PBE+D3(BJ) predicts that ordered In₀.₈Ga₀.₂P (Imm2) (uniaxial strain ε = +3% along [001]) has a theoretical E_gap of 0.65 eV. When unstrained In0.8Ga0.2P (alloy, F-43m) is measured, the band gap is 1.54 eV (single crystal, 300 K, direct, absorption).

LAK gives FeNi₂ (Cmcm) a theoretical E_gap of 0.00 eV.

revPBE gives HfNbN2 (P-6m2) (+1% biaxial strain in the (0001) plane) a theoretical E_gap of 0.00 eV.

PBE0 predicts that Al₄BiP₂Sb (Pmm2) has a theoretical E_gap of 1.43 eV.

vdW-DF gives MnSe (R-3m) (+1% biaxial strain in the (0001) plane) a theoretical E_gap of 0.84 eV. When unstrained MnSe (NaCl type, Fm-3m) is measured, the band gap is 2.5 eV.

optB88-vdW gives As₂Cl₂InTa (Pm) (-1.6% isotropic strain within the (001) plane) a theoretical E_gap of 0.00 eV.

r2SCAN gives Al₂LaO₆Ti (I4̄2m) a theoretical E_gap of 0.52 eV.

LDA predicts that CLi₄O₆Sn (C2) (under 16 GPa) has a theoretical E_gap of 3.73 eV.

LDA predicts that In2Al2NAs3 (Pm) has a theoretical E_gap of 0.00 eV.

PW91 predicts that Co₃IrSi₄ (R3) (uniaxial strain ε = -1% along [0001]) has a theoretical E_gap of 0.00 eV.

PW91 predicts that CuO₂Sn (P4mm) (uniaxial strain ε = -2% along [100]) has a theoretical E_gap of 0.00 eV.

HSE06@PBE predicts that spinel magnesium gallate has a theoretical E_gap of 5.00 eV.